DFT results

LAK ΔSCF on r2SCAN geometries predicts that a Zn atom (neighbours O at 1.86, 1.88 and 1.89 Å; nearest metal Ga at 2.94 Å; 3.48 Å from the defect) at interstitial H (charge +1; as a hydroxyl; nearest metals Ga at 2.4 Å, In at 2.7 Å, Ga at 2.8 Å, Zn at 2.9 Å and In at 3.5 Å) in amorphous InGaZnO4 of low density (5.53 g/cm³) (remark: not checked against measurements; a learned potential made the glass; without the cell's charged background, about 0.2 eV higher per unit of positive charge) has a Zn 2p core-level shift (CLS) from the mean Zn binding energy in the pristine film of 0.43 eV.
RPBE//rev-vdW-DF2 predicts that the reaction cyclo[CCH(O)CH2CH2CCHCH2CH]* → cyclo[CCH(O)CH2CH2CCHCHCH]* + H* on Rh(211) (remark: not checked against measurements) has a ΔE_r (each adsorbed species calculated separately) of -0.57 eV.
PBEsol with a finer k-mesh on r2SCAN+rVV10 geometries gives a short-circuited TiN(111)/Hf₀.₅Zr₀.₅O₂(001)/TiN(111) capacitor with a polar Pca2_1 film and Ti-terminated electrodes (8 cation planes thick, ordered alloy, rock-salt TiN strained to fit the film, abrupt single-domain model, polarization counted from cubic fluorite, with 1/2 F added for each outermost cation at its top interface, at the bottom electrode) (remark: the same calculation in r2SCAN+rVV10 missed its lab check; sensitive to spin; includes any change in the interface's bonding) a Δφ_Bn on switching P from pointing toward the electrode to pointing away from it of 0.30 eV.
HSE06 hybrid DFT predicts that Nb/N co-substituted polar orthorhombic ZrO₂, Nb at 12.5% of the cation sublattice and N at 6.25% of the anion sublattice (fully relaxed, one Zr₂₈Nb₄O₆₀N₄ special quasirandom structure (SQS), single-domain, x_1 along the long axis and x_3 along P, with P referenced to fluorite) (remark: not checked against measurements) has an elastic constant C44 of 88 GPa, an elastic constant C55 of 81 GPa and an elastic constant C66 of 118 GPa.
PBEsol on r2SCAN+rVV10 geometries gives Sc in place of Al at the 180° domain wall on (21-30) in wurtzite AlN (an IDB* with a kink every 2½ cells, whose step moves those kinks, at +2% biaxial strain across the polar axis, charge 0, one defect per 82 Å² of wall) (remark: not checked against measurements) an E_b (wall step through the defect, easier direction) of 0.591 eV, a barrier to the wall stepping through the defect in the less favorable direction of 0.598 eV, an E_a for domain-wall motion past the defect (overall, easy direction) of 0.882 eV, a largest overall uphill energy for the domain wall to get past the defect, harder of the two directions of 0.928 eV and an intrinsic domain-wall motion barrier (no defect) for the same wall area of 0.752 eV.
RPBE on r2SCAN+rVV10 geometries predicts that Ir adatom on a free-standing 1T-HfSe₂ monolayer containing a single top-layer Se vacancy (remark: the same calculation in r2SCAN+rVV10 missed its lab check; may not be converged) has a transition-state energy relative to the isolated atom, for passage through the sheet of -4.43 eV and a saddle-point energy for permeation through the sheet, relative to an adatom on the pristine sheet of -0.13 eV.
HSE06 hybrid DFT predicts that ScRhSi [Pnma] (r2SCAN structure, axes b < a < c) has a ρ₀λ product along a (constant mean free path approximation) of 50.0 ×10⁻¹⁶ Ω m², a ρ₀λ product along b (constant mean free path approximation) of 24.3 ×10⁻¹⁶ Ω m², a ρλ along the c axis at constant λ of 31.9 ×10⁻¹⁶ Ω m² and a product of bulk resistivity and electron mean free path ρ_0λ (constant λ, conductivity averaged over directions) of 32.4 ×10⁻¹⁶ Ω m².
r2SCAN meta-GGA gives the fluorine-on-oxygen substitutional defect in amorphous indium-gallium-zinc oxide (In:Ga:Zn molar ratio of 3:2:1) (O site with d(O–Ga) = 2.00 Å and d(O–In) = 2.15, 2.17, 2.23 Å in the defect-free cell, ε_F at CBM, μ = ½E(F₂) and ½E(O₂)) (remark: a learned potential made the glass; not checked against measurements; one site in one model) a formation energy of the defect in the +1 charge state of -1.34 eV.